Computed values

[r2SCAN+rVV10] initially bare Ru(10-10), after adsorbing 17.4 S per nm², 0.92 nm² cell (remark: a rebuilt layer, which a real surface needn't reach; from a provisional projection; r2SCAN+rVV10's magnetism here may be an artefact): mean ICOHP for S-Ru pairs where the added S binds to 2 Ru = -4.46 eV, mean ICOBI per S–Ru bond, added S with 2 Ru neighbors = 0.82